Computed values

tetragonal LiNi2P2 (I4/mmm) (+3% biaxial strain in the (001) plane) was studied in DFT (PBEsol), where its lowest ω_opt(Γ) (< 0 if imaginary) equals 134.4 1/cm.

tetragonal BaCuGa3 (I4mm) (on the lattice of BaCuSn3) was studied in optPBE-vdW, where its electronic DOS in a window of about ±0.2 eV centered on the Fermi energy equals 0.584 states/eV per atom.

tetragonal SNF (P-42_1c) (at 2 GPa) was studied in PET-MAD-S 1.6+D3(BJ) (machine-learned potential), where its cell volume per atom equals 13.0 A^3/atom.

Within DSH, tetragonal Li3PO4 (I-42m) is found to have a calculated lowest direct bandgap of 11.30 eV. When Li3PO4 (γ, Pnma) is measured, the band gap is 8.0 eV (single crystal).

Within DFT (r2SCAN), rhombohedral ScAl2Ga2N5 (R3m) is found to have a ΔHf of -1.21 eV per atom.

InGaBAlAs4 (Pm) was studied in DFT (PBEsol), where its ΘD (elastic) equals 338.9 K.

Within DFT (PBEsol), HfRh4Zn2Ga (P4/mmm) is found to have an electronic DOS in a window of about ±0.2 eV centered on the Fermi energy of 0.205 states/eV per atom, a GH of 88.26 GPa, a Young's modulus E in the Hill approximation of 232.0 GPa, a c11 of 326.7 GPa, a c12 of 121.2 GPa and a c13 of 170.8 GPa.

orthorhombic Ti3MoSi2 (Fmm2) (+2% uniaxial strain along [010]) was studied in DFT (LDA), where its cell volume per atom equals 14.5 A^3/atom.